Relaxed structures from a DFT study of the etch step *In + *OH + HCl(g) → *In-Cl + H2O(g) (HCl turning OH into H2O) on hydroxylated bixbyite In2O3(111), with 3.4 bridging OH per nm²

They can include metastable forms and reference structures, such as a clean host or a free molecule. Learned potentials proposed many of the starting structures, and made any amorphous part.

A slab (ClH11In48O77), relaxed in r2SCAN+rVV10 with the first 49 atoms held:
137
Lattice="14.3236 0 0 -7.1618 12.4046 0 0 0 25" pbc="T T F"
H 4.276 0.312 6.001
H 11.913 3.546 6
H 5.291 8.563 6
H 0.086 6.326 6.257
H -1.729 9.163 6.256
H 1.632 9.319 6.257
O 4.125 0.157 6.938
O 12.12 3.493 6.937
O 5.232 8.755 6.94
O -0.043 6.332 7.211
O 1.694 9.202 7.211
O -1.659 9.272 7.21
O 3.449 5.996 7.622
O -3.697 6.417 7.621
O 0.241 12.394 7.621
O 8.838 3.029 7.812
O 5.363 3.233 7.812
O 7.277 6.14 7.812
O 10.528 0.131 7.859
O 2.008 3.218 7.858
O 8.942 9.053 7.859
In -1.904 5.331 8.169
In 3.492 8.091 8.17
In -1.595 11.385 8.169
In 3.666 1.933 8.328
In 7.031 1.986 8.265
In 10.812 2.209 8.328
In 9.084 5.096 8.264
In 5.364 5.319 8.264
In 7 8.26 8.328
In -0.003 8.269 8.389
In 1.7 5.216 8.525
In -3.497 8.32 8.525
In 1.79 11.269 8.525
In 0.347 2.245 8.673
In -5.394 10.978 8.673
In 5.04 11.583 8.672
O 1.87 0.644 8.817
O 12.826 1.298 8.816
O 6.782 10.46 8.818
O -0.257 4.351 9.133
O 3.517 10.007 9.134
O -3.268 10.448 9.133
O 5.279 0.783 9.196
O 11.002 4.181 9.196
O 5.197 7.437 9.195
O -1.653 7.294 9.305
O 1.667 7.327 9.305
O -0.021 10.185 9.306
O 7.311 2.247 10.325
O 5.448 4.945 10.326
O 8.719 5.212 10.326
O 10.552 1.84 10.526
O 3.48 2.346 10.519
O 7.448 8.219 10.528
O 1.941 4.883 10.688
O -3.906 8.278 10.687
O 1.962 11.644 10.694
O 0.288 2.017 10.848
O -5.565 11.138 10.853
O 5.263 11.646 10.851
In 2.061 0.874 11.158
In 5.413 1.283 11.205
In 12.535 1.342 11.177
In 10.504 4.047 11.207
In 5.564 7.063 11.2
In 6.885 10.185 11.173
In 0.001 4.137 11.314
In -3.58 10.331 11.311
In 3.577 10.343 11.322
In 7.159 4.134 11.363
In 8.755 1.2 11.455
In 3.817 4.218 11.459
In 1.786 6.93 11.457
In 8.905 6.986 11.461
In -2.058 7.391 11.454
In 0.267 10.487 11.458
O -0.293 6.25 11.77
O 1.905 9.033 11.783
O -1.604 9.527 11.771
O 5.19 9.031 11.94
O -3.265 12.382 11.942
O -1.933 3.376 11.954
O 6.869 0.046 12.127
O 10.845 5.927 12.13
O 3.765 6.424 12.129
O 5.595 3.043 12.371
O 8.884 3.33 12.37
O 6.998 6.032 12.372
O 12.643 0.922 13.338
O 1.667 0.997 13.294
O 7.146 10.492 13.339
O 9.113 0.845 13.453
O 0.268 3.948 13.486
O 3.323 4.073 13.459
O 9.032 7.489 13.458
O -3.884 10.197 13.48
O 3.653 10.667 13.532
O 1.486 6.985 13.799
O -1.864 7.621 13.802
O 0.367 10.203 13.798
In -0.346 6.031 13.953
In 2.108 9.095 13.964
In -1.773 9.684 13.952
In -1.691 3.056 14.119
In 5.362 9.344 14.095
In -3.667 12.345 14.109
In 0.036 0.025 14.192
In 7.312 0.01 14.326
In 3.493 6.046 14.325
In 10.656 6.349 14.326
In 8.947 2.962 14.444
In 5.23 3.168 14.446
In 7.288 6.272 14.446
In 10.794 0.2 14.474
In 1.897 2.941 14.47
In 8.754 9.296 14.468
O -2.003 5.058 14.776
O 3.773 8.123 14.772
O -1.788 11.606 14.774
O 7.044 2.126 14.883
O 8.963 5.051 14.89
O 5.468 5.234 14.884
O 3.679 1.84 15.038
O 10.874 2.287 15.018
O 6.921 8.276 15.023
O 0.044 1.959 15.387
O -5.462 11.422 15.373
O 2.177 4.79 15.696
O -4.11 8.132 15.695
O 1.882 11.918 15.681
Cl 5.489 11.48 16.02
H -0.112 1.894 16.336
H -5.459 11.539 16.33
H 2.351 4.763 16.641
H -4.225 7.999 16.64
H 1.842 12.018 16.636

A slab (ClH11In48O77), relaxed in r2SCAN+rVV10 with the first 49 atoms held:
137
Lattice="14.3236 0 0 -7.1618 12.4046 0 0 0 25" pbc="T T F"
H 4.276 0.312 6.001
H 11.913 3.546 6
H 5.291 8.563 6
H 0.086 6.326 6.257
H -1.729 9.163 6.256
H 1.632 9.319 6.257
O 4.125 0.157 6.938
O 12.12 3.493 6.937
O 5.232 8.755 6.94
O -0.043 6.332 7.211
O 1.694 9.202 7.211
O -1.659 9.272 7.21
O 3.449 5.996 7.622
O -3.697 6.417 7.621
O 0.241 12.394 7.621
O 8.838 3.029 7.812
O 5.363 3.233 7.812
O 7.277 6.14 7.812
O 10.528 0.131 7.859
O 2.008 3.218 7.858
O 8.942 9.053 7.859
In -1.904 5.331 8.169
In 3.492 8.091 8.17
In -1.595 11.385 8.169
In 3.666 1.933 8.328
In 7.031 1.986 8.265
In 10.812 2.209 8.328
In 9.084 5.096 8.264
In 5.364 5.319 8.264
In 7 8.26 8.328
In -0.003 8.269 8.389
In 1.7 5.216 8.525
In -3.497 8.32 8.525
In 1.79 11.269 8.525
In 0.347 2.245 8.673
In -5.394 10.978 8.673
In 5.04 11.583 8.672
O 1.87 0.644 8.817
O 12.826 1.298 8.816
O 6.782 10.46 8.818
O -0.257 4.351 9.133
O 3.517 10.007 9.134
O -3.268 10.448 9.133
O 5.279 0.783 9.196
O 11.002 4.181 9.196
O 5.197 7.437 9.195
O -1.653 7.294 9.305
O 1.667 7.327 9.305
O -0.021 10.185 9.306
O 7.317 2.266 10.317
O 5.475 4.957 10.332
O 8.709 5.225 10.322
O 10.542 1.832 10.521
O 3.481 2.344 10.533
O 7.464 8.222 10.553
O 1.945 4.882 10.69
O -3.913 8.28 10.716
O 1.953 11.649 10.68
O 5.232 11.653 10.838
O 0.293 2.025 10.853
O -5.552 11.125 10.854
In 6.851 10.205 11.113
In 2.053 0.867 11.178
In 5.408 1.303 11.201
In 12.538 1.348 11.162
In 10.48 3.994 11.176
In 5.587 7.074 11.204
In -0.003 4.159 11.337
In -3.547 10.332 11.329
In 3.54 10.322 11.325
In 7.172 4.146 11.364
In 8.739 1.191 11.455
In 3.828 4.227 11.462
In 1.801 6.921 11.458
In 8.914 6.99 11.51
In -2.055 7.392 11.456
In 0.265 10.497 11.453
O -0.314 6.252 11.81
O 1.889 9.012 11.782
O -1.599 9.524 11.808
O -1.942 3.385 11.947
O 5.182 9.041 11.927
O -3.264 12.38 11.952
O 6.866 0.087 12.108
O 10.793 5.886 12.054
O 3.816 6.399 12.118
O 5.612 3.063 12.372
O 8.879 3.33 12.385
O 7.075 6.081 12.395
O 7.099 10.554 13.237
O 12.641 0.94 13.303
O 1.657 0.96 13.329
O 9.129 0.849 13.457
O 0.277 3.949 13.503
O 3.353 4.059 13.473
O -3.884 10.182 13.535
O 3.57 10.653 13.501
O 1.565 6.91 13.672
O 9.15 7.479 13.665
O -2.03 7.559 13.722
O 0.401 10.296 13.668
In 2.015 9.043 14.029
In -1.644 9.604 14.032
In -1.659 3.032 14.102
In -0.313 6.116 14.053
In 5.278 9.421 14.083
In -3.641 12.327 14.112
In 14.302 0.035 14.223
In 10.694 6.086 14.164
In 8.603 9.417 14.219
In 7.315 0.003 14.311
In 3.514 6.052 14.314
In 5.234 3.162 14.446
In 10.822 0.164 14.465
In 1.903 2.935 14.465
In 8.957 2.894 14.45
In 7.296 6.279 14.479
O -1.953 5.016 14.795
O 3.755 8.135 14.789
O -1.776 11.566 14.772
O 7.037 2.109 14.889
O 8.97 5.003 14.889
O 5.497 5.239 14.885
O 6.903 8.335 14.942
O 3.684 1.821 15.034
O 10.904 2.263 15.026
O 0.031 1.941 15.419
O -5.58 11.349 15.394
O 5.454 11.461 15.397
O 2.199 4.788 15.673
O 1.903 11.932 15.677
Cl -0.059 8.254 15.938
H -0.122 1.952 16.37
H 5.504 11.334 16.351
H -5.562 11.383 16.356
H 2.19 4.876 16.63
H 1.828 11.881 16.634

A slab (ClH11In48O77), relaxed in r2SCAN+rVV10 with the first 49 atoms held:
137
Lattice="14.3236 0 0 -7.1618 12.4046 0 0 0 25" pbc="T T F"
H 4.276 0.312 6.001
H 11.913 3.546 6
H 5.291 8.563 6
H 0.086 6.326 6.257
H -1.729 9.163 6.256
H 1.632 9.319 6.257
O 4.125 0.157 6.938
O 12.12 3.493 6.937
O 5.232 8.755 6.94
O -0.043 6.332 7.211
O 1.694 9.202 7.211
O -1.659 9.272 7.21
O 3.449 5.996 7.622
O -3.697 6.417 7.621
O 0.241 12.394 7.621
O 8.838 3.029 7.812
O 5.363 3.233 7.812
O 7.277 6.14 7.812
O 10.528 0.131 7.859
O 2.008 3.218 7.858
O 8.942 9.053 7.859
In -1.904 5.331 8.169
In 3.492 8.091 8.17
In -1.595 11.385 8.169
In 3.666 1.933 8.328
In 7.031 1.986 8.265
In 10.812 2.209 8.328
In 9.084 5.096 8.264
In 5.364 5.319 8.264
In 7 8.26 8.328
In -0.003 8.269 8.389
In 1.7 5.216 8.525
In -3.497 8.32 8.525
In 1.79 11.269 8.525
In 0.347 2.245 8.673
In -5.394 10.978 8.673
In 5.04 11.583 8.672
O 1.87 0.644 8.817
O 12.826 1.298 8.816
O 6.782 10.46 8.818
O -0.257 4.351 9.133
O 3.517 10.007 9.134
O -3.268 10.448 9.133
O 5.279 0.783 9.196
O 11.002 4.181 9.196
O 5.197 7.437 9.195
O -1.653 7.294 9.305
O 1.667 7.327 9.305
O -0.021 10.185 9.306
O 7.319 2.236 10.333
O 5.452 4.944 10.327
O 8.72 5.196 10.333
O 10.547 1.836 10.538
O 3.477 2.348 10.522
O 7.452 8.211 10.524
O 1.942 4.889 10.688
O -3.908 8.274 10.689
O 1.955 11.648 10.698
O 0.295 2.025 10.843
O -5.56 11.139 10.844
O 5.263 11.647 10.844
In 2.057 0.873 11.162
In 5.406 1.292 11.199
In 12.544 1.348 11.155
In 10.498 4.038 11.208
In 5.567 7.067 11.205
In 6.888 10.182 11.166
In 0.004 4.145 11.309
In -3.583 10.331 11.309
In 3.576 10.333 11.31
In 7.161 4.123 11.369
In 8.76 1.19 11.498
In 3.817 4.224 11.461
In 1.786 6.935 11.458
In 8.904 6.979 11.462
In -2.061 7.388 11.455
In 0.264 10.486 11.457
O -0.29 6.255 11.774
O 1.89 9.033 11.783
O -1.608 9.531 11.772
O -1.928 3.388 11.937
O 5.198 9.035 11.943
O -3.267 12.385 11.943
O 6.863 0.055 12.125
O 10.84 5.921 12.131
O 3.764 6.429 12.129
O 5.59 3.046 12.374
O 8.888 3.294 12.387
O 6.998 6.024 12.374
O 12.671 0.943 13.294
O 1.648 0.986 13.304
O 7.189 10.482 13.307
O 9.099 0.791 13.537
O 0.271 3.954 13.484
O 3.321 4.084 13.463
O 9.024 7.476 13.465
O -3.892 10.194 13.477
O 3.622 10.673 13.474
O 1.488 7 13.808
O -1.868 7.619 13.796
O 0.352 10.224 13.8
In -0.34 6.041 13.957
In 2.104 9.116 13.971
In -1.786 9.679 13.952
In -1.679 3.069 14.096
In 5.366 9.413 14.107
In -3.696 12.345 14.103
In -7.149 12.402 14.21
In 7.238 0.025 14.298
In 3.493 6.069 14.326
In 10.653 6.339 14.327
In 10.902 0.189 14.424
In 5.215 3.182 14.448
In 7.282 6.284 14.449
In 1.892 2.94 14.466
In 8.953 2.944 14.47
In 8.751 9.29 14.46
O -1.997 5.063 14.777
O 3.782 8.154 14.765
O -1.822 11.603 14.774
O 7.027 2.126 14.872
O 8.956 5.04 14.888
O 5.462 5.247 14.887
O 3.669 1.841 15.033
O 10.903 2.276 14.989
O 6.914 8.297 15.034
O 0.03 1.945 15.395
O -5.485 11.41 15.397
O 5.491 11.463 15.384
O 2.17 4.794 15.691
O -4.102 8.13 15.687
Cl 2.003 11.716 16.19
H -0.113 1.957 16.348
H 5.485 11.362 16.342
H -5.408 11.532 16.35
H 2.321 4.781 16.64
H -4.192 8.011 16.636
